Relaxed structures from a DFT study of a Ga vacancy near the interface of Al2O3 on In0.5Ga0.5As(110)

They can include metastable forms and reference structures, such as a clean host or a free molecule. Learned potentials proposed many of the starting structures, and made any amorphous part.

A periodic cell (Al60As54Ga29H4In24O90, net moment 1 μB), relaxed in r2SCAN:
261
Lattice="11.849 0 0 0 12.4576 0 0.4713 -0.3127 30.4117" pbc="T T T"
As 1.62 4.115 0.137
As 1.593 8.224 0.179
As 7.337 8.267 0.173
As 1.597 12.423 0.312
As 7.801 4.158 0.439
Ga 3.061 6.183 0.482
Ga 9.049 1.914 0.654
Ga 8.877 6.468 0.673
Ga 8.91 10.04 0.726
Ga 2.7 10.286 0.821
As 7.7 12.29 0.789
Ga 2.722 2.081 0.867
H 8.502 12.303 2.075
In 0.189 4.117 2.357
In 0.246 8.208 2.439
In 6.084 4.152 2.498
In 6.031 8.195 2.464
In 0.13 12.342 2.501
As 10.455 2.019 2.639
As 4.421 2.101 2.621
As 4.399 6.149 2.576
As 10.408 6.191 2.569
As 4.373 10.239 2.606
As 10.41 10.226 2.646
In 5.812 12.381 2.691
As 1.657 4.09 4.578
As 7.623 4.075 4.624
Ga 9.001 6.152 4.65
As 1.706 8.188 4.62
As 7.592 8.207 4.594
As 1.694 12.367 4.624
Ga 3.028 2.024 4.698
Ga 8.964 1.989 4.66
Ga 3.091 6.124 4.66
Ga 3.035 10.275 4.694
Ga 8.959 10.279 4.665
As 7.567 12.368 4.665
As 10.328 1.968 6.724
In 6.031 4.049 6.732
In 11.927 4.044 6.684
As 4.412 6.108 6.737
As 10.327 6.123 6.735
In 6.013 8.187 6.706
In 11.925 8.194 6.677
As 4.42 10.278 6.725
As 10.334 10.283 6.711
In 11.937 12.362 6.703
As 4.401 1.989 6.759
In 6.005 12.367 6.777
Ga 3.036 1.971 8.845
As 1.633 4.023 8.808
As 7.612 4.017 8.819
Ga 3.019 6.088 8.788
Ga 8.963 6.101 8.828
As 1.67 8.187 8.761
As 7.609 8.187 8.787
Ga 3.03 10.263 8.773
Ga 8.967 10.279 8.78
As 1.664 12.354 8.798
As 7.605 12.351 8.826
Ga 9.017 1.948 8.853
As 4.411 6.075 10.831
In 11.924 8.176 10.845
As 4.428 10.268 10.79
As 10.329 10.265 10.831
In 11.878 -0.065 10.869
As 4.426 1.948 10.907
In 11.847 3.929 10.909
As 10.339 6.095 10.897
In 5.994 8.159 10.863
As 10.175 1.922 11.013
In 6.061 4.007 10.951
In 6.058 12.33 10.966
Ga 3.076 10.239 12.835
Ga 8.828 10.336 12.813
As 1.692 -0.133 12.923
As 7.757 0.082 12.918
Ga 3.054 6.05 12.883
As 1.715 8.16 12.886
As 7.581 8.184 12.947
Ga 3.072 1.952 12.994
As 1.66 3.991 12.975
As 7.651 4.04 13.025
Ga 8.953 6.102 12.972
As 10.271 10.23 14.785
As 4.498 10.301 14.839
In 11.772 -0.084 14.866
In 11.916 8.233 14.921
As 10.178 1.95 15.014
As 4.391 6.087 14.963
As 10.415 6.078 15.002
In 5.988 8.15 15.03
In 6.171 -0.098 15.055
As 4.448 1.959 15.125
In 11.935 3.909 15.103
In 6.077 4 15.13
Ga 2.636 6.433 16.66
Ga 2.961 10.304 16.725
Ga 8.943 10.094 16.832
As 1.579 -0.073 16.925
Ga 2.808 2.047 17.002
Ga 9.031 5.921 17.027
As 7.886 -0.147 17.089
As 7.954 3.708 17.102
As 1.358 8.45 17.118
As 7.568 7.963 17.177
As 1.526 4.283 17.305
Ga 9.895 1.795 17.422
H 3.93 10.388 17.976
O 3.585 6.668 18.319
O 10.34 10.026 18.252
H 7.209 3.962 18.409
O 11.001 2.897 18.553
O 3.418 1.474 18.896
O 10.01 5.553 18.905
O 10.48 0.578 19.004
O 4.968 4.098 19.132
Al 10.994 11.4 19.143
Al 11.442 4.536 19.181
Al 2.132 0.175 19.281
Al 3.776 5.314 19.402
Al 3.881 7.883 19.555
Al 7.06 8.465 19.601
O 5.188 9.063 19.555
O 8.054 9.914 19.646
Al 9.762 9.143 19.695
O 0.784 11.221 19.733
O 8.793 7.705 19.893
Al 11.242 1.884 20.033
Al 4.034 2.712 19.988
O 6.282 11.642 19.979
O 3.213 11.311 20.229
O 1.148 1.373 20.311
O 2.773 4.104 20.252
Al 9.012 6.065 20.268
O 2.312 8.401 20.332
Al 4.883 10.661 20.285
O 5.959 2.327 20.388
Al 6.259 4.048 20.36
O 0.723 5.729 20.405
O 7.354 5.431 20.541
O 4.521 6.534 20.518
Al 1.894 10.143 20.518
O 11.313 8.59 20.638
O 10.08 10.796 20.725
Al 6.335 0.712 20.757
O 11.014 3.651 20.824
Al 8.133 11.219 20.755
Al 0.806 7.435 20.886
O 8.073 0.55 21.084
O 6.703 7.974 21.374
Al 1.66 4.625 21.52
Al 5.944 6.344 21.594
O 10.689 1.199 21.691
O 3.587 2.166 21.682
Al 1.905 1.799 21.834
O 5.451 4.517 21.899
O 9.83 5.963 21.896
Al 11.194 9.991 21.945
O 5.281 0.434 22.079
O 1.205 9.997 22.141
O 5.005 10.229 22.063
Al 9.028 1.424 22.231
Al 10.214 4.236 22.285
O 7.771 10.512 22.375
Al 6.464 9.28 22.527
O 1.18 3.209 22.568
O 8.759 3.157 22.616
O 2.632 5.464 22.721
O 0.583 7.105 22.698
O 1.442 0.51 22.986
Al 4.848 1.994 23.009
Al 10.644 7.183 23.01
Al 11.495 0.443 23.071
O 10.431 8.911 23.146
O 5.214 6.609 23.171
Al 4.773 11.623 23.227
Al 4.338 5.044 23.33
O 11.042 11.265 23.281
O 8.947 0.454 23.71
Al 1.98 9.686 23.703
O 11.152 4.413 23.753
O 2.906 8.202 23.812
O 6.466 1.978 23.904
Al 1.977 6.644 23.92
Al 7.966 11.399 23.944
Al 7.608 3.314 24.12
O 4.291 3.438 24.057
O 3.236 10.899 24.133
O 4.107 0.745 24.153
O 6.142 8.766 24.162
O 6.268 11.693 24.188
Al 0.487 3.014 24.335
O 11.195 1.577 24.379
Al 4.54 7.67 24.396
Al 2.369 0.587 24.512
O 6.95 4.778 24.648
O 10.158 6.758 24.64
Al 10.726 10.053 24.578
O 3.609 6.052 24.911
O 0.708 9.699 24.895
O 8.868 10.276 24.941
O 2.084 2.255 24.99
Al 9.513 1.289 25.238
Al 6.006 0.661 25.29
Al 11.258 5.366 25.288
O 8.836 2.933 25.353
O 0.927 6.428 25.401
Al 3.711 2.823 25.6
O 12.114 3.866 25.89
Al 6.569 8.544 25.881
O 7.735 0.473 25.962
Al 3.348 11.035 25.971
O 2.077 -0.193 26.053
O 7.542 7.047 26.059
O 4.836 8.208 26.114
Al 9.292 7.066 26.168
O 5.025 1.82 26.345
Al 6.872 5.344 26.279
O 10.783 10.343 26.347
O 4.951 11.503 26.309
Al 3.795 5.638 26.645
O 3.007 4.018 26.76
O 10.208 5.673 26.773
O 2.533 9.724 26.817
Al 0.661 9.971 26.758
Al 8.999 10.125 26.778
O 10.1 1.434 26.887
O 7.149 9.85 26.913
O 5.392 5.468 27.066
Al 9.001 3.078 27.157
Al 1.198 6.85 27.154
Al 1.34 3.693 27.299
O 9.463 8.402 27.297
O 2.918 6.99 27.438
O 7.751 4.342 27.478
Al 3.756 8.588 27.512
O 12.156 8.307 27.581
Al 7.941 0.364 27.732
Al 5.776 10.761 27.695
Al 1.773 0.329 27.839
O 0.956 1.984 27.827
O 0.753 5.309 27.965
O 0.501 11.471 27.956
O 9.095 11.486 27.977
Al 4.973 1.238 28.097
O 6.3 -0.095 28.303
O 3.408 0.573 28.266
Al 11.098 1.872 28.254
O 8.046 2.019 28.264
O 10.419 3.527 28.32
Al 10.866 5.233 28.366
O 4.752 9.608 28.476
Al 10.679 8.276 28.636
Al 6.96 3.354 28.849
Al 10.735 11.498 28.805
O 5.435 2.612 29.02
O 10.513 6.629 29.362
O 10.699 0.725 29.512
O 10.587 9.831 29.505
H 4.6 5.878 29.743

A periodic cell (Al60As54Ga29H4In24O90, net moment 1 μB), relaxed in r2SCAN:
261
Lattice="11.849 0 0 0 12.4576 0 0.4713 -0.3127 30.4117" pbc="T T T"
As 1.609 4.117 0.141
As 1.589 8.232 0.185
As 7.337 8.283 0.171
As 1.587 12.419 0.323
As 7.805 4.177 0.442
Ga 3.051 6.184 0.484
Ga 9.053 1.933 0.653
Ga 8.879 6.487 0.671
Ga 8.909 10.061 0.721
Ga 2.692 10.289 0.848
As 7.699 12.307 0.794
Ga 2.704 2.079 0.875
H 8.498 12.321 2.081
In 0.18 4.119 2.36
In 0.239 8.214 2.442
In 6.076 4.152 2.491
In 6.026 8.196 2.46
In 0.122 12.343 2.513
As 10.447 2.02 2.648
As 4.412 2.1 2.621
As 4.393 6.151 2.573
As 10.402 6.197 2.573
As 4.366 10.238 2.632
As 10.4 10.229 2.65
In 5.806 12.381 2.697
As 1.648 4.082 4.578
As 7.611 4.064 4.619
Ga 8.986 6.143 4.648
As 1.697 8.183 4.625
As 7.578 8.201 4.597
As 1.682 12.358 4.639
Ga 3.019 2.013 4.7
Ga 8.955 1.978 4.667
Ga 3.081 6.117 4.656
Ga 3.028 10.269 4.723
Ga 8.946 10.27 4.668
As 7.553 12.359 4.678
As 10.309 1.951 6.734
In 6.016 4.029 6.722
In 11.912 4.025 6.677
As 4.404 6.097 6.73
As 10.31 6.106 6.733
In 5.998 8.178 6.71
In 11.906 8.18 6.671
As 10.312 10.268 6.72
In 11.92 12.344 6.715
As 4.387 1.968 6.762
As 4.402 10.27 6.769
In 6.002 12.352 6.803
Ga 3.01 1.93 8.838
As 1.627 4.003 8.791
As 7.593 3.987 8.807
Ga 3.007 6.06 8.773
Ga 8.941 6.068 8.822
As 1.646 8.159 8.758
As 7.588 8.164 8.794
Ga 3.003 10.234 8.821
Ga 8.942 10.258 8.79
As 1.624 12.325 8.826
Ga 9.029 1.927 8.886
As 7.587 12.335 8.866
As 4.391 6.034 10.818
In 11.887 8.147 10.828
In 11.834 -0.074 10.904
As 4.393 1.889 10.898
In 6.022 3.945 10.922
In 11.84 3.879 10.869
As 10.315 6.055 10.886
In 5.977 8.115 10.875
As 4.393 10.216 10.856
As 10.289 10.248 10.851
In 6.037 12.271 11.016
As 10.132 1.936 11.07
Ga 8.783 10.269 12.837
Ga 3.039 5.965 12.869
Ga 8.882 5.963 12.927
As 1.683 8.074 12.862
Ga 3.047 10.148 12.923
As 1.679 12.254 12.939
As 7.669 -0.01 13.015
Ga 3.054 1.882 12.996
As 1.636 3.922 12.956
As 7.625 3.884 12.969
As 7.557 8.098 12.956
In 11.783 8.056 14.798
As 10.268 10.158 14.772
As 4.379 5.979 14.941
In 11.809 12.273 14.922
As 10.199 1.836 15.032
As 10.314 5.92 14.95
As 4.386 10.119 15.018
As 4.434 1.851 15.12
In 11.925 3.813 15.093
In 6.081 3.878 15.105
In 5.989 8.032 15.056
In 6.084 12.184 15.106
Ga 2.589 6.28 16.62
Ga 2.68 9.897 16.77
Ga 8.968 10.062 16.834
Ga 2.827 1.946 17.002
Ga 9.01 5.873 17.042
As 1.64 12.208 16.98
As 7.954 3.649 17.095
As 1.047 8.113 17.072
As 7.867 12.25 17.1
As 7.585 7.931 17.19
As 1.515 4.152 17.296
Ga 9.893 1.775 17.431
O 3.555 6.679 18.231
H 3.457 9.479 18.197
O 10.383 10.035 18.249
H 7.196 3.828 18.404
O 10.972 2.906 18.558
O 3.435 1.487 18.906
O 10.001 5.555 18.891
O 10.502 0.581 19
O 4.98 4.147 19.107
Al 11.04 11.412 19.137
Al 11.432 4.541 19.186
Al 2.159 0.179 19.313
Al 3.878 8.033 19.342
Al 3.817 5.401 19.389
O 5.288 9.139 19.545
Al 7.092 8.509 19.606
O 8.095 9.954 19.64
Al 9.794 9.174 19.701
O 0.812 11.239 19.784
O 8.824 7.738 19.881
Al 11.246 1.898 20.032
Al 4.038 2.769 19.97
O 6.324 11.69 19.991
O 2.804 4.176 20.23
O 3.269 11.304 20.191
O 1.162 1.4 20.305
Al 6.264 4.103 20.341
Al 9.019 6.098 20.258
O 2.308 8.409 20.292
Al 4.948 10.689 20.331
O 5.965 2.38 20.402
O 0.711 5.742 20.39
O 4.561 6.678 20.4
O 7.362 5.474 20.51
Al 1.941 10.143 20.522
O 11.33 8.618 20.646
O 10.112 10.829 20.724
Al 8.166 11.264 20.746
Al 6.357 0.763 20.764
O 11.009 3.667 20.822
Al 0.823 7.454 20.857
O 8.096 0.6 21.087
O 6.756 8.019 21.381
Al 1.682 4.669 21.502
Al 5.918 6.428 21.538
O 10.706 1.227 21.691
O 3.595 2.212 21.665
Al 1.915 1.841 21.826
O 5.425 4.607 21.848
O 9.842 5.998 21.885
Al 11.231 10.026 21.941
O 5.284 0.465 22.07
O 1.245 10.023 22.146
O 5.038 10.258 22.091
Al 9.049 1.468 22.237
Al 10.227 4.276 22.28
O 7.799 10.558 22.372
Al 6.507 9.312 22.538
O 8.774 3.198 22.621
O 1.194 3.254 22.551
O 2.648 5.508 22.708
O 0.6 7.13 22.682
O 1.462 0.551 22.98
Al 4.857 2.03 22.994
Al 10.663 7.221 22.995
Al 11.515 0.477 23.07
O 5.203 6.678 23.126
O 10.459 8.95 23.146
Al 4.796 11.661 23.238
Al 4.355 5.099 23.31
O 11.072 11.3 23.281
O 8.971 0.495 23.714
O 11.167 4.45 23.745
Al 2.002 9.725 23.712
O 2.92 8.241 23.824
O 6.481 2.019 23.889
Al 1.99 6.686 23.905
Al 7.99 11.442 23.942
O 4.312 3.484 24.032
O 4.124 0.788 24.149
Al 7.622 3.355 24.119
O 3.256 10.941 24.137
O 6.177 8.797 24.17
O 6.292 11.739 24.189
Al 0.504 3.057 24.323
O 11.216 1.618 24.374
Al 4.56 7.713 24.387
Al 2.388 0.629 24.506
O 6.946 4.814 24.647
O 10.175 6.794 24.629
Al 10.747 10.089 24.576
O 3.642 6.086 24.9
O 0.728 9.738 24.901
O 8.889 10.318 24.94
O 2.103 2.301 24.975
Al 9.535 1.334 25.238
Al 6.028 0.71 25.285
Al 11.275 5.405 25.278
O 8.851 2.976 25.353
O 0.947 6.464 25.391
Al 3.732 2.872 25.58
O 12.131 3.905 25.88
Al 6.588 8.576 25.889
O 2.094 -0.147 26.049
O 7.751 0.522 25.963
Al 3.364 11.079 25.974
O 7.561 7.079 26.061
O 4.852 8.247 26.109
Al 9.311 7.102 26.159
O 5.037 1.862 26.337
Al 6.885 5.38 26.28
O 10.8 10.38 26.348
O 4.967 11.543 26.308
Al 3.816 5.68 26.636
O 3.026 4.059 26.746
O 10.23 5.712 26.766
O 2.55 9.768 26.821
Al 0.677 10.007 26.76
Al 9.017 10.162 26.776
O 10.121 1.478 26.885
O 7.168 9.887 26.915
O 5.408 5.512 27.074
Al 1.216 6.887 27.146
Al 9.018 3.116 27.157
Al 1.358 3.731 27.285
O 9.481 8.438 27.291
O 2.934 7.029 27.429
O 7.766 4.377 27.477
Al 3.773 8.627 27.506
O 12.173 8.341 27.58
Al 7.953 0.402 27.731
Al 5.792 10.799 27.694
Al 1.786 0.37 27.828
O 0.971 2.023 27.821
O 0.774 5.344 27.959
O 0.516 11.512 27.954
O 9.109 11.526 27.974
Al 4.982 1.275 28.091
O 6.312 -0.057 28.301
O 3.418 0.607 28.274
Al 11.114 1.913 28.257
O 8.064 2.056 28.264
O 10.434 3.567 28.321
Al 10.886 5.271 28.36
O 4.772 9.641 28.471
Al 10.694 8.309 28.632
Al 6.973 3.388 28.844
Al 10.749 11.534 28.803
O 5.447 2.65 29.008
O 10.524 6.662 29.36
O 10.71 0.762 29.512
O 10.595 9.864 29.503
H 4.585 5.88 29.74

A periodic cell (Al60As54Ga29H4In24O90, net moment 1 μB), relaxed in r2SCAN:
261
Lattice="11.849 0 0 0 12.4576 0 0.4713 -0.3127 30.4117" pbc="T T T"
As 1.653 4.091 0.128
As 1.622 8.197 0.173
As 7.358 8.241 0.173
As 1.636 12.402 0.291
As 7.82 4.135 0.444
Ga 3.092 6.157 0.476
Ga 9.066 1.89 0.655
Ga 8.898 6.445 0.678
Ga 8.927 10.015 0.73
Ga 2.735 10.26 0.8
As 7.719 12.264 0.788
Ga 2.761 2.061 0.855
H 8.522 12.279 2.073
In 0.221 4.089 2.347
In 0.275 8.182 2.433
In 6.112 4.128 2.506
In 6.057 8.166 2.463
In 0.16 12.316 2.472
As 10.484 1.992 2.629
As 4.454 2.076 2.615
As 4.426 6.122 2.572
As 10.441 6.162 2.563
As 4.401 10.211 2.594
As 10.44 10.2 2.638
In 5.838 12.353 2.693
Ga 8.994 1.961 4.648
As 7.658 4.048 4.626
As 1.687 4.06 4.57
Ga 9.04 6.123 4.645
As 1.736 8.159 4.614
As 7.63 8.175 4.582
As 1.733 12.339 4.588
Ga 3.061 2 4.691
Ga 3.12 6.095 4.656
Ga 3.066 10.244 4.682
Ga 8.989 10.252 4.658
As 7.598 12.34 4.662
In 0.117 12.334 6.648
As 10.359 1.938 6.708
In 0.112 4.011 6.676
In 6.071 4.022 6.739
As 4.444 6.073 6.729
As 10.369 6.091 6.729
In 6.05 8.148 6.69
In 0.112 8.168 6.676
As 4.462 10.239 6.709
As 10.367 10.253 6.7
As 4.439 1.964 6.75
In 6.033 12.338 6.774
As 1.74 12.319 8.706
Ga 9.036 1.923 8.828
Ga 3.081 1.957 8.84
As 1.661 3.994 8.806
As 7.643 3.989 8.831
Ga 3.051 6.058 8.779
Ga 9.003 6.064 8.816
As 7.653 8.148 8.764
As 1.71 8.156 8.76
Ga 3.083 10.227 8.762
Ga 8.993 10.248 8.763
As 7.634 12.322 8.822
In 11.903 -0.108 10.7
As 4.459 6.018 10.8
In 6.019 8.106 10.818
In 11.943 8.141 10.83
As 4.511 10.24 10.773
As 10.347 10.218 10.82
As 4.477 1.934 10.908
In 11.851 3.914 10.89
As 10.341 6.071 10.914
As 10.234 1.863 10.968
In 6.143 3.991 11.021
In 6.116 12.329 10.986
As 1.812 12.293 12.716
Ga 3.103 6.086 12.838
Ga 3.166 10.212 12.81
Ga 8.764 10.271 12.753
As 7.858 0.075 12.914
As 1.725 4.009 12.922
Ga 8.864 6.033 12.946
As 7.54 8.14 12.945
As 1.742 8.162 12.882
Ga 3.132 1.971 12.996
As 7.801 3.855 13.038
In 11.715 11.955 14.331
As 10.148 10.007 14.772
In 11.921 8.115 14.908
As 4.529 10.449 14.89
In 6.102 4.066 15.01
As 10.375 5.989 15.014
As 4.384 6.123 14.95
In 5.944 8.21 15.045
In 6.336 0.02 15.117
As 4.493 1.997 15.127
In 0.299 4.066 15.104
As 11.244 1.633 15.661
Ga 2.705 10.522 16.511
Ga 2.678 6.57 16.641
As 1.241 0.402 16.776
Ga 8.91 10.206 16.896
Ga 2.865 2.221 16.988
As 7.983 3.693 16.996
Ga 9.018 5.917 17.073
As 1.356 8.577 17.122
As 7.565 7.997 17.167
As 7.797 -0.091 17.326
As 1.578 4.418 17.385
Ga 9.688 1.631 17.518
H 3.125 11.37 17.855
H 7.271 3.713 18.346
O 3.612 6.71 18.298
O 10.332 10.011 18.266
O 10.898 2.869 18.581
O 3.4 1.485 18.834
O 9.986 5.545 18.922
O 10.459 0.53 19.075
O 4.952 4.09 19.113
Al 2.135 0.152 19.177
Al 11.394 4.492 19.188
Al 10.992 11.367 19.176
Al 3.732 5.299 19.342
O 5.106 9.115 19.508
Al 3.86 7.878 19.577
Al 7.046 8.466 19.58
O 0.842 11.197 19.579
Al 9.754 9.12 19.71
O 8.061 9.897 19.668
O 8.771 7.687 19.901
Al 11.241 1.856 20.035
Al 4.015 2.696 19.973
O 6.284 11.591 20.069
O 1.151 1.326 20.287
O 2.768 4.083 20.252
Al 8.987 6.051 20.287
O 2.289 8.394 20.341
O 3.219 11.302 20.267
O 5.937 2.31 20.372
Al 6.227 4.035 20.352
O 0.722 5.723 20.42
Al 4.868 10.648 20.376
O 7.326 5.415 20.524
O 4.479 6.507 20.506
Al 1.886 10.145 20.501
O 11.3 8.565 20.651
O 10.103 10.772 20.741
Al 6.334 0.702 20.764
O 11.047 3.644 20.846
Al 8.102 11.215 20.759
Al 0.798 7.418 20.91
O 8.07 0.546 21.099
O 6.645 7.977 21.338
Al 1.646 4.595 21.518
Al 5.907 6.331 21.572
O 10.699 1.192 21.709
O 3.581 2.128 21.661
Al 1.899 1.752 21.816
O 5.43 4.501 21.892
O 9.814 5.945 21.909
Al 11.175 9.96 21.973
O 5.283 0.419 22.093
O 1.184 10.012 22.124
O 4.996 10.196 22.123
Al 9.035 1.413 22.241
Al 10.224 4.221 22.295
O 7.777 10.488 22.387
Al 6.472 9.256 22.541
O 8.767 3.146 22.622
O 1.191 3.166 22.567
O 2.609 5.443 22.728
O 0.573 7.106 22.718
O 1.438 0.479 22.989
Al 4.839 1.981 23.004
Al 10.635 7.158 23.028
Al 11.492 0.42 23.087
O 5.196 6.597 23.155
O 10.413 8.886 23.169
Al 4.318 5.03 23.323
O 11.028 11.244 23.3
Al 4.775 11.617 23.256
O 8.95 0.441 23.718
Al 1.97 9.681 23.693
O 11.171 4.4 23.753
O 2.9 8.195 23.808
O 6.467 1.972 23.901
Al 1.97 6.633 23.926
Al 7.973 11.383 23.952
Al 7.614 3.304 24.123
O 4.282 3.422 24.05
O 3.219 10.898 24.138
O 4.107 0.736 24.161
O 6.163 8.725 24.17
O 6.277 11.686 24.202
Al 0.5 2.99 24.335
O 11.199 1.559 24.392
Al 4.537 7.656 24.394
Al 2.368 0.555 24.515
Al 10.72 10.033 24.597
O 6.953 4.766 24.652
O 10.153 6.726 24.654
O 3.607 6.04 24.908
O 0.705 9.683 24.894
O 2.086 2.226 24.995
O 8.868 10.263 24.958
Al 9.517 1.276 25.246
Al 6.027 0.667 25.287
Al 11.263 5.34 25.299
O 8.841 2.921 25.359
O 0.927 6.409 25.409
Al 3.713 2.796 25.596
O 12.12 3.841 25.892
Al 6.57 8.515 25.895
O 7.745 0.469 25.969
Al 3.34 11.014 25.981
O 2.069 -0.215 26.061
O 7.544 7.021 26.076
O 4.832 8.194 26.113
Al 9.293 7.035 26.184
O 5.04 1.809 26.344
Al 6.872 5.32 26.286
O 4.946 11.468 26.311
O 10.783 10.313 26.363
Al 3.795 5.617 26.641
O 3.012 3.995 26.754
O 10.214 5.646 26.785
O 2.53 9.698 26.823
Al 0.663 9.947 26.765
Al 8.997 10.098 26.792
O 10.102 1.416 26.895
O 7.149 9.823 26.925
O 5.39 5.45 27.065
Al 9.005 3.058 27.166
Al 1.202 6.827 27.163
Al 1.348 3.668 27.301
O 9.464 8.376 27.308
O 2.922 6.966 27.439
O 7.75 4.319 27.486
Al 3.756 8.566 27.519
O 12.16 8.283 27.587
Al 7.945 0.345 27.738
Al 5.773 10.739 27.698
Al 1.776 0.306 27.85
O 0.962 1.962 27.833
O 0.762 5.282 27.97
O 0.504 11.447 27.961
O 9.096 11.465 27.983
Al 4.983 1.222 28.095
O 6.302 -0.116 28.3
O 3.417 0.56 28.25
Al 11.104 1.85 28.259
O 8.051 1.998 28.274
O 10.424 3.504 28.33
Al 10.876 5.207 28.376
O 4.752 9.585 28.485
Al 10.684 8.252 28.642
Al 10.739 11.475 28.806
Al 6.967 3.332 28.862
O 5.442 2.589 29.028
O 10.529 6.605 29.37
O 10.709 0.701 29.515
O 10.596 9.809 29.506
H 4.635 5.854 29.741
